Simulation summary

hexagonal ordered AlP0.5As0.5 (P-6m2) | r2SCAN | near-Fermi-level density of states (DOS, window half-width ≈ 0.4 eV): 0.194 states/eV per atom
tetragonal Mg2Pt9Sb (P4/mmm), point defect Cd_Mg, 1 in 8 | PBEsol | near-Fermi-level density of states (DOS, window half-width ≈ 0.4 eV): 0.610 states/eV per atom
rhombohedral BaCuZnAl (R3m), point defect Cd_Al, 1 in 8 | N12 | near-Fermi-level density of states (DOS, window half-width ≈ 0.4 eV): 0.530 states/eV per atom
tetragonal BaMg2AgZn (I4mm), point defect Au_Ag, 1 in 9 | r2SCAN | near-Fermi-level density of states (DOS, window half-width ≈ 0.4 eV): 0.629 states/eV per atom
Cs2RuCl2Br4 (I4/mmm) | r2SCAN | near-Fermi-level density of states (DOS, window half-width ≈ 0.4 eV): 0.347 states/eV per atom | spin polarization near the Fermi level: -96.14 % | highest spin moment of any atom: 1.541 μ_B
trigonal ordered Hf0.2Zr0.8Se1.4Te0.6 (P3m1), point defect Cl_Se (site 7 of 7), 1 in 21 | rVV10 | near-Fermi-level density of states (DOS, window half-width ≈ 0.4 eV): 0.329 states/eV per atom
Ni5Pd3Cu4Sn4 (Pmmm) | PBEsol | near-Fermi-level density of states (DOS, window half-width ≈ 0.4 eV): 0.535 states/eV per atom | Voigt–Reuss–Hill shear modulus: 51.38 GPa | E_VRH: 139.8 GPa | maximum zone-centre phonon frequency ω_max of the modelled cell: 227.9 cm^-1 | mixing energy relative to Pd2CuSn and Ni2CuSn in the Pmmm structure: 22.50 meV atom⁻¹ | isotropic Poisson ratio (VRH): 0.361
δ′-NbN, point defect Pt_Nb, 1 in 18 | PBEsol | near-Fermi-level density of states (DOS, window half-width ≈ 0.4 eV): 0.258 states/eV per atom
monoclinic VB3 (C2/m) | LDA | near-Fermi-level density of states (DOS, window half-width ≈ 0.4 eV): 0.184 states/eV per atom
tetragonal La2YSb2 (P4/mbm), point defect Si_Sb, 1 in 16 | r2SCAN+SOC | near-Fermi-level density of states (DOS, window half-width ≈ 0.4 eV): 0.799 states/eV per atom
orthorhombic TaNbGa (Fmm2) | PBEsol | near-Fermi-level density of states (DOS, window half-width ≈ 0.4 eV): 0.825 states/eV per atom | mixing energy relative to Nb2Ga and Ta2Ga in the I4/mmm structure: 0.067 meV atom⁻¹
RuPtNi2Al4 (P4mm), neutral Pt vacancy, 32-atom cell | vdW-DF-cx | near-Fermi-level density of states (DOS, window half-width ≈ 0.4 eV): 0.406 states/eV per atom
Pd7Cu3 (C2/m), neutral H interstitial, 30-atom cell | r2SCAN | near-Fermi-level density of states (DOS, window half-width ≈ 0.4 eV): 0.920 states/eV per atom
orthorhombic TiWB2 (Amm2), neutral point defect V_B (site 1 of 2), 28-atom cell | PBEsol | near-Fermi-level density of states (DOS, window half-width ≈ 0.4 eV): 0.298 states/eV per atom
hexagonal MoN (P6_3/mmc), point defect O_N, 6.25% O | r2SCAN | near-Fermi-level density of states (DOS, window half-width ≈ 0.4 eV): 0.434 states/eV per atom
trigonal Nb4Mo5 (P-3m1) | r2SCAN+SOC | near-Fermi-level density of states (DOS, window half-width ≈ 0.4 eV): 0.545 states/eV per atom
cubic Ca2PtAu (Fm-3m) | vdW-DF-cx | near-Fermi-level density of states (DOS, window half-width ≈ 0.4 eV): 0.457 states/eV per atom
AlNbCN (P3m1), O substituting for C, 1 in 9 | r2SCAN+D3(BJ)-ATM | near-Fermi-level density of states (DOS, window half-width ≈ 0.4 eV): 0.383 states/eV per atom
Ta7WC4 (Pm), Mo substituting for Ta (site 5 of 7), 1 in 14 | HSE12s | near-Fermi-level density of states (DOS, window half-width ≈ 0.4 eV): 0.290 states/eV per atom
TiW2 (Fd-3m), neutral W vacancy, 24-atom cell | LDA | near-Fermi-level density of states (DOS, window half-width ≈ 0.4 eV): 0.813 states/eV per atom
MoWPt2Pd2 (Pmm2) | r2SCAN | near-Fermi-level density of states (DOS, window half-width ≈ 0.4 eV): 0.551 states/eV per atom
tetragonal Hf2PtAl2 (P4/mbm), neutral point defect Pt_i, 40-atom cell | optB86b-vdW | near-Fermi-level density of states (DOS, window half-width ≈ 0.4 eV): 0.357 states/eV per atom
SrCuP (P-6m2), neutral Cu-on-P antisite, 24-atom cell | MS-PBEl | near-Fermi-level density of states (DOS, window half-width ≈ 0.4 eV): 0.327 states/eV per atom
TiNbGaC (P63mc), neutral Ti-on-Nb antisite, 32-atom cell | PBEsol | near-Fermi-level density of states (DOS, window half-width ≈ 0.4 eV): 0.341 states/eV per atom
hexagonal Ca3CoIn3Sn2 (P-62m) | r2SCAN+SOC | near-Fermi-level density of states (DOS, window half-width ≈ 0.4 eV): 0.475 states/eV per atom
Zr2Zn3Al3 (Pmmm), Hf substituting for Zr, 1 in 8 | PBEsol | near-Fermi-level density of states (DOS, window half-width ≈ 0.4 eV): 0.288 states/eV per atom
orthorhombic LaPt2Au2 (Immm) | PBEsol | near-Fermi-level density of states (DOS, window half-width ≈ 0.4 eV): 0.380 states/eV per atom | Voigt–Reuss–Hill shear modulus: 20.03 GPa | E_VRH: 57.36 GPa | maximum zone-centre phonon frequency ω_max of the modelled cell: 195.9 cm^-1 | isotropic Poisson ratio (VRH): 0.432 | isotropic aggregate V_P: 3.289 km/s
trigonal Ag2V3S6Se (P31m), neutral point defect Se_Ag, 36-atom cell | r2SCAN+SOC (remark: doubtful: the cells may differ in a second way, such as a distortion that only some of them made, so their differences needn't come from the stated change) | near-Fermi-level density of states (DOS, window half-width ≈ 0.4 eV): 0.482 states/eV per atom
NbW2C3 (P-6m2), B substituting for C (next to 6 W), 1 in 12 | optB88-vdW | near-Fermi-level density of states (DOS, window half-width ≈ 0.4 eV): 0.466 states/eV per atom
cubic Fe (Fm-3m), point defect Li_Fe, 1 in 27 | PBEsol (remark: doubtful) | near-Fermi-level density of states (DOS, window half-width ≈ 0.4 eV): 1.398 states/eV per atom | spin polarization near the Fermi level: 1.42 % | highest spin moment of any atom: 1.205 μ_B
tetragonal ZrMnPt2 (P4/mmm), neutral point defect V_Pt, 32-atom cell | r2SCAN | near-Fermi-level density of states (DOS, window half-width ≈ 0.4 eV): 0.552 states/eV per atom | spin polarization near the Fermi level: -59.56 % | total spin magnetic moment of the cell: 23.58 μ_B | highest spin moment of any atom: 3.677 μ_B
monoclinic Hf2NbTe6 (C2/m) | rVV10 | near-Fermi-level density of states (DOS, window half-width ≈ 0.4 eV): 0.524 states/eV per atom | Voigt–Reuss–Hill shear modulus: 14.07 GPa | E_VRH: 36.39 GPa | isotropic Poisson ratio (VRH): 0.293